When Sn₄AgPd₁₅ (P4/mmm) is calculated with r2SCAN, the Pd 4d contribution to N(E_F) in states per eV per Pd atom is 0.59, the Ag 4d contribution to N(E_F) in states per eV per Ag atom is 0.20, the Sn 5s contribution to N(E_F) in states per eV per Sn atom is 0.11 and the Sn 5p contribution to N(E_F) in states per eV per Sn atom is 0.20.